At the r²SCAN level, Ni4Pd3Pt (space group #139) shows a lattice constant a of 3.816 Å, a lattice parameter c of 14.23 Å, a mass density of 12.01 g cm⁻³, an average nearest-neighbor distance of 2.605 Å and a shortest interatomic distance d_min of 2.605 Å.

According to r²SCAN, a S_O center (site 1 of 3) in Nb4Ba5LiO15 (space group #166) (1/15 substitution) has a lattice constant a of 5.891 Å, a lattice parameter c of 36.25 Å, an average bond length at the dopant site (2 nearest neighbors) of 2.405 Å and a relative change in volume per atom of 5.190 %.

According to r²SCAN, a Cd_Cu center in InCuSi2O6 (space group #146) (1/4 substitution) has a lattice constant a of 4.814 Å, a lattice parameter c of 15.06 Å, an average bond length at the dopant site (3 nearest neighbors) of 2.170 Å and a relative change in volume per atom of 3.047 %.

At the r²SCAN level, a Cl_B center (8-fold site) in W2CaB6 (space group #71) (1/18 substitution) shows a lattice constant a of 3.104 Å, a cell parameter along the b axis of 7.352 Å, a lattice parameter c of 8.542 Å, an average bond length at the dopant site (2 nearest neighbors) of 2.268 Å and a relative change in volume per atom of 4.201 %.

At the r²SCAN level, a Ru_Rh center in RhV7 (space group #229) (1/4 substitution) shows a lattice constant a of 5.953 Å, an average bond length at the dopant site (8 nearest neighbors) of 2.554 Å and a relative change in volume per atom of 0.017 %.

At the r²SCAN level, Bi2AuPd3Sb6 (space group #148) shows a lattice constant a of 9.481 Å and a lattice parameter c of 11.25 Å.

According to r²SCAN, Ca2Cu4Si3P (space group P4mm) has a lattice constant a of 4.002 Å and a lattice parameter c of 9.886 Å.

According to r²SCAN, Na substituting for Al (6-fold site) in Pt2Al3 (space group P-3m1) (1 in 18) has a lattice constant a of 4.227 Å, a lattice parameter c of 5.208 Å, an average bond length at the dopant site (6 nearest neighbors) of 2.682 Å and a relative change in volume per atom of 1.117 %.